Simulation summary

DFT (r2SCAN) predicts that CuAgGeS3 (space group Cm) (-0.75% biaxial strain in the (001) plane) has an E(ε) − E(0) of 0.648 meV/atom and a direction-averaged in-plane stress σip (positive for tension) of -0.606 GPa.
rev-vdW-DF2 gives Zr2TiS4Se2 (space group P3m1, trigonal) (+3% uniaxial strain along [11-20]) an E(ε) − E(0) of 6.470 meV/atom and a uniaxial stress (tension positive) of 3.194 GPa.
SCAN+rVV10 predicts that fcc Ar (+1.6% biaxial strain in the (111) plane) has an E(ε) − E(0) of -0.526 meV/atom and a direction-averaged in-plane stress σip (positive for tension) of 0.188 GPa.
PET-OMAD-S (machine-learned potential) gives the Mo-Os compound MoOs3 (space group Pmmn, orthorhombic) (+0.75% biaxial strain in the (100) plane) an E(ε) − E(0) of 3.757 meV/atom and a direction-averaged in-plane stress σip (positive for tension) of 5.378 GPa.
DFT (r2SCAN) gives Ag2CdGeSe3Te (space group Cm, monoclinic) (+0.5% uniaxial strain along [100]) an E(ε) − E(0) of 0.089 meV/atom and a uniaxial stress (tension positive) of 0.225 GPa.
EAM (force field) gives the Cu-Mo compound CuMo8 (space group I4/mmm, tetragonal) (+0.5% uniaxial strain along [110]) an E(ε) − E(0) of 0.332 meV/atom and a uniaxial stress (tension positive) of 1.395 GPa.
PET-OMat-S (machine-learned potential) gives the Co-Pt-Ni compound Co6PtNi (space group C2/m, monoclinic) (+2.4% uniaxial strain along [100]) an E(ε) − E(0) of 3.965 meV/atom and a uniaxial stress (tension positive) of 4.544 GPa.
PET-OMat-S+D3(BJ) (machine-learned potential) predicts that beta-InSe (+3.6% shear strain between [1-100] and [11-20]) has an E(ε) − E(0) of 2.299 meV/atom and a shear stress of 0.722 GPa.
EAM (force field) gives Fe8Co3Pt2Ni3 (space group Amm2) (+0.8% biaxial strain in the (100) plane) an E(ε) − E(0) of 1.170 meV/atom and a direction-averaged in-plane stress σip (positive for tension) of 2.012 GPa.
SevenNet-0 (machine-learned potential) gives Y3C2 (yttrium carbide) (space group R-3m, rhombohedral) (-0.8% biaxial strain in the (11-20) plane) an E(ε) − E(0) of 1.070 meV/atom and a direction-averaged in-plane stress σip (positive for tension) of -1.038 GPa.
PET-OMAD-S (machine-learned potential) predicts that the Cd-La-Sc compound Cd6LaSc (space group P4/mmm, tetragonal) (+0.8% biaxial strain in the (001) plane) has an E(ε) − E(0) of 0.436 meV/atom and a direction-averaged in-plane stress σip (positive for tension) of 0.392 GPa.
SevenNet-l3i5 (machine-learned potential) predicts that Pb6S5Se (space group C2/m, monoclinic) (-0.8% uniaxial strain along [100]) has an E(ε) − E(0) of 0.267 meV/atom and a uniaxial stress (tension positive) of -0.385 GPa.
MACE-MPA-0 (machine-learned potential) predicts that the Nb-Mo-Ru-Ag compound Nb2MoRu4Ag (space group P4/mmm, tetragonal) (-3% biaxial strain in the (001) plane) (remark: doubtful: it relaxed to a cell whose proportions differ from the given one's by over 8%) has an E(ε) − E(0) of 13.80 meV/atom and a direction-averaged in-plane stress σip (positive for tension) of -4.444 GPa.
r2SCAN+D3(BJ) predicts that CBrN (space group Pmmn, orthorhombic) (+1.6% biaxial strain in the (010) plane) has an E(ε) − E(0) of 1.137 meV/atom and a direction-averaged in-plane stress σip (positive for tension) of 0.485 GPa.
hybrid DFT (HSE06) gives CuAu-I-type PtMn (+0.75% uniaxial strain along [100]) an E(ε) − E(0) of 0.535 meV/atom and a uniaxial stress (tension positive) of 1.229 GPa.
PET-OMat-S (machine-learned potential) gives Mg2CdHgTe4 (space group I-4) (-3% biaxial strain in the (001) plane) an E(ε) − E(0) of 7.574 meV/atom and a direction-averaged in-plane stress σip (positive for tension) of -1.200 GPa.
SOGGA11 predicts that SnGe4Se5 (space group Immm) (+2% uniaxial strain along [001]) has an E(ε) − E(0) of 2.030 meV/atom and a uniaxial stress (tension positive) of 1.536 GPa.
r2SCAN+D3(BJ) predicts that C18H12F4 (space group P-1) (+2% uniaxial strain along [010]) has an E(ε) − E(0) of 0.087 meV/atom and a uniaxial stress (tension positive) of 0.056 GPa.
SG4 gives In5P2Bi2Sb (space group C2, monoclinic) (+1.5% biaxial strain in the (001) plane, other dimensions held) an E(ε) − E(0) of 4.499 meV/atom and a direction-averaged in-plane stress σip (positive for tension) of 1.490 GPa.
MACE-MPA-0+D3(BJ) (machine-learned potential) predicts that NbOBrI2 (space group C2/m, monoclinic) (+1% biaxial strain in the (010) plane, other dimensions held) has an E(ε) − E(0) of 0.561 meV/atom and a direction-averaged in-plane stress σip (positive for tension) of 0.279 GPa.
PET-MAD-S 1.6+D3(BJ) (machine-learned potential) gives Te (space group P3121) (+3.6% shear strain between [11-20] and [1-100]) an E(ε) − E(0) of 1.432 meV/atom and a shear stress of 0.331 GPa.
SevenNet-l3i5 (machine-learned potential) gives the Ag-Au compound Ag5Au2 (space group I4/mmm, tetragonal) (+2% biaxial strain in the (100) plane) an E(ε) − E(0) of 5.150 meV/atom and a direction-averaged in-plane stress σip (positive for tension) of 2.335 GPa.
rev-vdW-DF2 predicts that rhombohedral graphite (C) (space group R-3m, rhombohedral) (-1.5% uniaxial strain along [11-20]) has an E(ε) − E(0) of 6.524 meV/atom and a uniaxial stress (tension positive) of -15.93 GPa.
Stillinger-Weber (force field) predicts that Zn5SeTe4 (space group Cm) (+3% uniaxial strain along [001]) has an E(ε) − E(0) of 5.744 meV/atom and a uniaxial stress (tension positive) of 2.287 GPa.
rev-vdW-DF2 predicts that CIF3 (space group Cmc21) (-1.5% biaxial strain in the (010) plane) has an E(ε) − E(0) of 0.504 meV/atom and a direction-averaged in-plane stress σip (positive for tension) of -0.225 GPa.
r2SCAN+rVV10 gives the Ti-Al compound Ti3Al (space group P6_3/mmc, hexagonal) (+1.8% shear strain between [1-100] and [0001]) an E(ε) − E(0) of 1.154 meV/atom and a shear stress of 1.244 GPa.
PET-MAD-S 1.6 (machine-learned potential) gives the Pt-Ag-In-Ga compound Pt4Ag2InGa (space group P4/mmm, tetragonal) (+2% biaxial strain in the (001) plane, other dimensions held) an E(ε) − E(0) of 11.95 meV/atom and a direction-averaged in-plane stress σip (positive for tension) of 5.620 GPa.
CHGNet 0.3.0 (machine-learned potential) gives Ca2Cu6P5 (calcium copper phosphide) (space group I4/mmm, tetragonal) (-2.4% biaxial strain in the (001) plane) an E(ε) − E(0) of 4.906 meV/atom and a direction-averaged in-plane stress σip (positive for tension) of -1.998 GPa.
DFT-PBEsol gives Y6WO12 (yttrium tungsten oxide) (space group R-3, rhombohedral) (+2% uniaxial strain along [0001]) an E(ε) − E(0) of 3.245 meV/atom and a uniaxial stress (tension positive) of 3.989 GPa.
PET-OMat-S (machine-learned potential) predicts that Rb2KAg3Sb2 (rubidium potassium silver antimonide) (space group R-3m, rhombohedral) (+1% biaxial strain in the (10-10) plane) has an E(ε) − E(0) of 0.408 meV/atom and a direction-averaged in-plane stress σip (positive for tension) of 0.193 GPa.
DFT-PBEsol predicts that Ca2SnO4 (calcium tin oxide) (space group Pbam, orthorhombic) (-1.5% biaxial strain in the (001) plane) has an E(ε) − E(0) of 4.970 meV/atom and a direction-averaged in-plane stress σip (positive for tension) of -3.969 GPa.
DFT (r2SCAN) gives FeSi-type RuGe (+1.5% uniaxial strain along [001], other dimensions held) an E(ε) − E(0) of 2.313 meV/atom and a uniaxial stress (tension positive) of 3.653 GPa.